DFT results

ferroelectric orthorhombic O₂Zr, Ti(Zr) by DFT-HSE06 (remark: this method missed its lab check) → lowest charge state that is stable -2 e
CoNbSi (space group Pnma, no. 62), at the r2SCAN equilibrium geometry, lattice constants ordered b < a < c by PBEsol + Boltzmann transport with a constant mean free path (remark: the same calculation in r2SCAN missed its lab check; the mean Hall coefficient's sign depends on the scattering that is assumed) → normal Hall coefficient at 295 K (low field along a, negative for n-type conduction) -6.63 ×10⁻¹⁰ m³/C, low-field Hall coefficient R_0 for H ∥ b at T = 295 K 11.2 ×10⁻¹⁰ m³/C, R_H (ordinary, B → 0, B ∥ c, T = 295 K, negative if electron-like) 13.0 ×10⁻¹⁰ m³/C, ordinary ⟨R_H⟩ (295 K, B → 0, orientation average) 5.86 ×10⁻¹⁰ m³/C